First-principles data

Ag7 Cl11 Ge2 (C2/m); DFT (r2SCAN); density: 4.56 g/cm³; energy above competing phases: 61 meV/atom; cohesive energy: 2.79 eV/atom